First-principles data

Q: What does BLYP give for CCa6Mg2N (P4/mmm, tetragonal) (P = 2 GPa)?
A: The density of states within about 0.2 eV of the Fermi level is 0.922 states/eV per atom.

Measurements on K2S2 (P-62m) find a formation enthalpy of -432.2 kJ/mol (298 K).
Task: estimate the DFT-r2SCAN result for KS (Fm-3m).
Answer: formation energy -0.40 eV per atom

Q: What does SevenNet-0 (machine-learned potential) give for NiCu15 (P-6m2)?
A: The bulk modulus is 142 GPa.

Task: estimate the DFT-HSE06 result for Al2BIn2P5 (Cm, monoclinic) ((010) in-plane biaxial strain of -1.2%).
Answer: lattice constant a 12.47 Å, lattice constant b 3.845 Å, lattice constant c 9.393 Å, density 3.753 g/cm³, mean distance to the nearest neighbour 2.239 Å and shortest distance from B to its first shell of neighbours 1.965 Å

Q: What does DFT (LDA) give for ordered Mo0.75W0.25S3 (Cm, monoclinic)?
A: The calculated band gap is 0.39 eV.

Task: estimate the PET-OMAD-S (machine-learned potential) result for GeSe3Sn3Te (Imma, orthorhombic) (Imma-type order, 50% pairs of dissimilar atoms).
Answer: formation energy -0.32 eV per atom

Q: What does DFT-HSE06 give for AuMnNi4 (P-1, triclinic) (same cell size and shape as MnPd4Au)?
A: The calculated band gap is 0.00 eV.

Task: estimate the DFT-HSE06 result for Ba6N6ORe2 (R-3, rhombohedral).
Answer: calculated band gap 0.00 eV